Computed values

Q: What does r²SCAN+rVV10 give for BiSbTe2 in P3m1?
A: The electrons per atom (filled shells, Sb 5p) is 2.9, the band centre from the Fermi level (filled shells, Sb 5p) is -3.76 eV, the electrons per atom (filled shells, Te 5s) is 1.9, the band centre from the Fermi level (filled shells, Te 5s) is -11.61 eV, the electrons per atom (filled shells, Te 5p) is 4.3 and the band centre from the Fermi level (filled shells, Te 5p) is -3.12 eV.

Task: estimate the DFT-r2SCAN result for InIr4Sc5 in P4/mmm.
Answer: mean Bader basin volume (Sc) 10.2 Å³, mean Bader basin volume (Ir) 24.4 Å³ and mean Bader basin volume (In) 30.4 Å³